We ran DFT (r2SCAN) on ScNbCo4Be2 (P4/mmm) and found that its maximum atomic magnetic moment μ_max is 0.90 μB, its magnetisation μ0M is 0.00 T, its Fermi-level spin polarization magnitude is 0.0 % and its energy of the lowest non-ferromagnetic order relative to the ferromagnetic state is -15 meV per magnetic atom.
When hexagonal thallium monofluoride (TlF) (P6_3/m, no. 176) is calculated with DFT (r2SCAN), the ion-clamped dielectric constant (r²SCAN) is 3.94.